- LiO2Cl (P42/ncm): MVS (remark: doubtful) reciprocal of the direction-averaged inverse hole effective mass 5.147 m0